Simulation summary

With HSE06, we obtain for Ni substituting for Au (14-fold site) in Au8Cu4Bi in C2/m (1 in 16) a mean density of states in a window of roughly ±0.4 eV centred on EF of 0.293 states/eV per atom.
With HISS+SOC, we obtain for the (100) facet of AuAsO3 in #12 (9.7 Å thick film) a calculated VBM–CBM gap of 1.36 eV.
Calculations on a neutral titanium-on-zinc antisite defect (TiZn) in titanium zinc nitride Ti4ZnN2 in #63 (calculated in a cell of 42 atoms) with SCAN+rVV10 yield a mean density of states in a window of roughly ±0.4 eV centred on EF of 0.482 states/eV per atom.
Calculations on Ni2Fe2ZrHf7As4 in #8 with HSE06 (remark: doubtful: it includes the strain energy of another functional's geometry) yield a mixing enthalpy with respect to Pm Zr4FeNiAs2 and Pm Hf4FeNiAs2 of 3.307 meV/atom.